Within r²SCAN, post-perovskite CaIrO$_3$ is found to have a spin polarization around the Fermi energy of -57.81 %.
Within r²SCAN, Fe2PtNi in I4/mmm is found to have a mean density of states in a window of roughly ±0.4 eV centred on E$_F$ of 0.592 states/eV per atom, a spin polarization around the Fermi energy of -58.01 % and a largest on-site spin moment of 3.128 μB.
Within SevenNet-l3i5 (machine-learned potential), CaMg$_2$Cu$_2$ in C2/m is found to have an arithmetic mean of the Voigt and Reuss shear moduli of 16.84 GPa, an aggregate Young's modulus Y (VRH) of 44.54 GPa, a Poisson's ratio from the Hill-averaged bulk and shear moduli of 0.323, a polycrystalline longitudinal sound velocity of 4.412 km s⁻¹, a polycrystalline shear wave velocity of 2.256 km s⁻¹ and an elastic Debye temperature θ$_D$ of 269.9 K.
RhAuCu$_2$(110) surface in P4/mmm (5.8 Å film) was studied in rVV10 (remark: doubtful: it includes the strain energy of another functional's geometry), where its surface energy σ equals 1.66 J/m².
Within r²SCAN, Pt$_5$PdCo$_5$Ni in Cm is found to have a β (conventional cell) of 122.8 degrees, an avg. distance from Ni to its 12 NNs of 2.665 angstrom and an avg. distance from Co to its 12 NNs of 2.664 angstrom.
Substitutional Cd on the Al site (Cd$_{Al}$) in Ti$_3$Mo$_3$PtAl in R3 (1 in 4) was studied in GGA-PBEsol, where its mean density of states in a window of roughly ±0.4 eV centred on E$_F$ equals 0.931 states/eV per atom.
Within GGA-PBEsol, Sc2Pt7RhIn6 in Pm (remark: doubtful: the cells may differ in a second way, such as a distortion that only some of them made, so their differences needn't come from the stated change) is found to have a mean density of states in a window of roughly ±0.4 eV centred on E$_F$ of 0.425 states/eV per atom.
Within HSE06, substitutional Se on the Te site (Se$_{Te}$) (4-fold site) in Hf$_3$PTe$_3$ in P2$_1$/m (1 in 12) is found to have an energy of substitution of -0.69 eV.
Within r²SCAN, a neutral vacancy on the Al sublattice (V$_{Al}$) in Cr$_6$AlP in Pm$\bar{3}$ (32-atom cell) is found to have a mean radial shift ⟨Δr⟩ of the defect's first neighbours (negative if inward) of -0.087 angstrom and a largest atomic shift in the host crystal of 0.087 angstrom.
Within GGA-PBEsol, FrInO$_2$(110) surface in I$\bar{4}$2d (11.2 Å film) is found to have a valence band maximum below the vacuum level of 4.52 eV.
Substitutional Te on the Sb site (Te$_{Sb}$) (next to 1 Ga and 3 In) in In$_2$Ga$_4$AlSb$_7$ in Imm2 (1 in 14) was studied in GGA-PBEsol, where its calculated energy separation between the highest filled and lowest empty states equals 0.000 eV.
SrPdAgGe2 in I-4m2 was studied in HSE12, where its mean density of states in a window of roughly ±0.4 eV centred on E$_F$ equals 0.328 states/eV per atom.